DFT results

Q: What does r²SCAN+rVV10 give for amorphous Ge40Sb23Te37 (remark: a learned potential made the glass; this method failed its lab check; its conductivities tend to be low)?
A: The Allen-Feldman thermal conductivity (600 K) is 0.168 W/(m K).

Q: What does r²SCAN+rVV10 give for a-Ta–Hf–Al–O (17.7 at.% Ta, 9 at.% Hf, 4.4 at.% Al and 68.9 at.% O) (remark: a learned potential made the glass; this method failed its lab check; its conductivities tend to be low)?
A: The Allen-Feldman thermal conductivity (100 K) is 0.358 W/(m K), the Allen-Feldman thermal conductivity (150 K) is 0.486 W/(m K), the Allen-Feldman thermal conductivity (200 K) is 0.582 W/(m K), the Allen-Feldman thermal conductivity (250 K) is 0.654 W/(m K), the Allen-Feldman thermal conductivity (400 K) is 0.779 W/(m K) and the Allen-Feldman thermal conductivity (500 K) is 0.821 W/(m K).

Q: What does r²SCAN+rVV10 give for a-Zr–Sc–Ta–Mg–O (15.6 at.% Zr, 10.1 at.% Sc, 6.6 at.% Ta, 2.4 at.% Mg and 65.3 at.% O) (remark: a learned potential made the glass; this method failed its lab check; its conductivities tend to be low)?
A: The Allen-Feldman thermal conductivity (100 K) is 0.468 W/(m K), the Allen-Feldman thermal conductivity (150 K) is 0.677 W/(m K), the Allen-Feldman thermal conductivity (200 K) is 0.827 W/(m K), the Allen-Feldman thermal conductivity (250 K) is 0.932 W/(m K), the Allen-Feldman thermal conductivity (400 K) is 1.10 W/(m K) and the Allen-Feldman thermal conductivity (500 K) is 1.14 W/(m K).

Task: estimate the r²SCAN+rVV10 result for a-In–Si–Ge–O (24.7 at.% In, 8.2 at.% Si, 4.5 at.% Ge and 62.5 at.% O) (remark: a learned potential made the glass; this method failed its lab check; its conductivities tend to be low).
Answer: Allen-Feldman thermal conductivity (600 K) 0.719 W/(m K)

Q: What does r²SCAN+rVV10 give for a-BN:H (37 at.% B, 31 at.% N and 32 at.% H, mass density 2.618 g cm⁻³) (remark: a learned potential made the glass; the glass is under strong stress; this method failed its lab check; its conductivities tend to be low)?
A: The Allen-Feldman thermal conductivity (100 K) is 0.438 W/(m K), the Allen-Feldman thermal conductivity (150 K) is 0.792 W/(m K), the Allen-Feldman thermal conductivity (200 K) is 1.13 W/(m K), the Allen-Feldman thermal conductivity (250 K) is 1.42 W/(m K), the Allen-Feldman thermal conductivity (400 K) is 2.05 W/(m K) and the Allen-Feldman thermal conductivity (500 K) is 2.30 W/(m K).

Q: What does r²SCAN+rVV10 give for a-C:H (64 at.% C and 36 at.% H, mass density 2.627 g cm⁻³) (remark: a learned potential made the glass; the glass is under strong stress; this method failed its lab check; its conductivities tend to be low)?
A: The Allen-Feldman thermal conductivity (600 K) is 2.56 W/(m K).

Q: What does r²SCAN+rVV10 give for amorphous Si34Nb33Ta28Pb5 oxide (remark: a learned potential made the glass; this method failed its lab check; its conductivities tend to be low)?
A: The Allen-Feldman thermal conductivity (600 K) is 0.747 W/(m K).

Q: What does r²SCAN+rVV10 give for amorphous Ta94Hf6 oxide (remark: a learned potential made the glass; this method failed its lab check; its conductivities tend to be low)?
A: The Allen-Feldman thermal conductivity (100 K) is 0.346 W/(m K), the Allen-Feldman thermal conductivity (150 K) is 0.463 W/(m K), the Allen-Feldman thermal conductivity (200 K) is 0.548 W/(m K), the Allen-Feldman thermal conductivity (250 K) is 0.611 W/(m K), the Allen-Feldman thermal conductivity (400 K) is 0.720 W/(m K) and the Allen-Feldman thermal conductivity (500 K) is 0.756 W/(m K).

Q: What does r²SCAN+rVV10 give for a-Hf–Zr–La–O–N (31.3 at.% Hf, 3.8 at.% Zr, 3.1 at.% La, 35.9 at.% O and 26 at.% N) (remark: a learned potential made the glass; this method failed its lab check; its conductivities tend to be low)?
A: The Allen-Feldman thermal conductivity (100 K) is 0.401 W/(m K), the Allen-Feldman thermal conductivity (150 K) is 0.543 W/(m K), the Allen-Feldman thermal conductivity (200 K) is 0.652 W/(m K), the Allen-Feldman thermal conductivity (250 K) is 0.732 W/(m K), the Allen-Feldman thermal conductivity (400 K) is 0.863 W/(m K) and the Allen-Feldman thermal conductivity (500 K) is 0.904 W/(m K).

Q: What does r²SCAN+rVV10 give for a-Si–Ca–O–N (23 at.% Si, 18.1 at.% Ca, 48.3 at.% O and 10.6 at.% N) (remark: a learned potential made the glass; this method failed its lab check; its conductivities tend to be low)?
A: The Allen-Feldman thermal conductivity (600 K) is 1.00 W/(m K).

Task: estimate the r²SCAN+rVV10 result for a-AsS (atomic ratio As:S = 39:61) (remark: a learned potential made the glass; this method failed its lab check; its conductivities tend to be low).
Answer: Allen-Feldman thermal conductivity (100 K) 0.149 W/(m K), Allen-Feldman thermal conductivity (150 K) 0.167 W/(m K), Allen-Feldman thermal conductivity (200 K) 0.176 W/(m K), Allen-Feldman thermal conductivity (250 K) 0.182 W/(m K), Allen-Feldman thermal conductivity (400 K) 0.188 W/(m K) and Allen-Feldman thermal conductivity (500 K) 0.190 W/(m K)

Task: estimate the r²SCAN+rVV10 result for amorphous Ta55Al45 oxide (remark: a learned potential made the glass; this method failed its lab check; its conductivities tend to be low).
Answer: Allen-Feldman thermal conductivity (600 K) 0.910 W/(m K)